Simulation summary

- rhombohedral ZnK2RbCsP2 (R3m): DFT-HSE06 calculated band gap 1.39 eV
- trigonal MoHfSi2C4 (P3m1), +2% equibiaxial strain in (0001): DFT-HSE06 calculated band gap 0.00 eV
- tetragonal Ga2GeS (I-42d): PET-MAD-S 1.6 (machine-learned potential) bulk modulus 62 GPa
- Cs2LiAlCl6 (Fm-3m): DFT (LDA) volume 23.3 Å³/atom
- K2NiF4-type rubidium tetrachlorocadmate: DFT-PBEsol volume 30.8 Å³/atom
- tetragonal AlMoNbTi (P4mm), applied [001]–[110] shear of +1.8%: DFT-HSE06 calculated band gap 0.00 eV
- hexagonal Al3AuLa3Si2 (P-62m): PET-OMat-S (machine-learned potential) lowest optical phonon at the zone centre (negative if imaginary) 58.44 cm⁻¹
- RaPdBr6 (R-3m): DFT-r2SCAN hole mass (harmonic mean over directions) 1.295 m_e
- rhombohedral Sn2MgPb2S5 (R-3m), fixed Pb2CdSn2S5 cell: HISS calculated band gap 0.62 eV
- MgNb2Ru3 (P4/mmm): DFT-HSE06 elastic constant C44 95.63 GPa, Poisson's ratio (Hill average) 0.248, longitudinal speed of sound in a polycrystal 6.060 km/s, transverse speed of sound in a polycrystal 3.508 km/s, elastic Debye temperature 465.0 K
- CdHgSe2 (Cm), +0.75% biaxial strain in the (001) plane: PET-MAD-S 1.6+D3(BJ) (machine-learned potential) volume 29.0 Å³/atom
- orthorhombic Hg4Se3S (Amm2): DFT-r2SCAN volume 30.1 Å³/atom
- hexagonal boron monoselenide (BSe) (P63mc): optPBE-vdW volume 15.5 Å³/atom
- monoclinic CaMg2I6 (C2/m): rVV10 lowest optical phonon at the zone centre (negative if imaginary) 35.32 cm⁻¹
- tetragonal NiFeP (P4/nmm): LAK (remark: doubtful) magnetic moment 0.44 μB/atom
- cubic AlCu2Ti (F-43m): HISS calculated band gap 0.00 eV
- trigonal Zn2Cu2CaBa (P-3m1), fixed BaCaAg2Zn2 cell: DFT-r2SCAN lowest optical phonon at the zone centre (negative if imaginary) 42.42 cm⁻¹
- rhombohedral CdSrAsI (R-3m), fixed SrZnAsI cell: r2SCAN+D3(BJ) lowest optical phonon at the zone centre (negative if imaginary) 32.90 cm⁻¹
- orthorhombic GaInB2As4 (Amm2): DFT-HSE06 lowest optical phonon at the zone centre (negative if imaginary) 53.26 cm⁻¹
- orthorhombic Zn3Hg2S4Se (Imm2): DFT (LDA) formation energy -0.58 eV/atom
- HfRuIrAl (F-43m): mTASK (remark: doubtful: the gap is so narrow that the bands may be inverted) electron effective mass 0.16 m_e
- hexagonal In3Cu2Sc (P6/mmm): r2SCAN+SOC calculated band gap 0.00 eV
- CdSn4S5 (R-3m): DFT-r2SCAN volume 23.7 Å³/atom
- hexagonal sodium hexafluorotitanate (Na2TiF6) (P-62m): PET-MAD-S 1.6 (machine-learned potential) (remark: without LO-TO splitting) highest zone-center phonon 524 cm-1